Calculations on SrCu in R3̄m with PBEsol yield a mean atomic volume of 29.6 Å^3/atom.